compound; space group; theory; undoped electrical conductivity over relaxation time along the a axis at 900 K [×10¹⁸ per Ω m s]; intrinsic c-axis conductivity per unit relaxation time (σ_c/τ) at T = 900 K [×10¹⁸ per Ω m s]
LuBi₂O₄Cl; #123; r²SCAN + spin-orbit coupling; 0.00033; 0.00017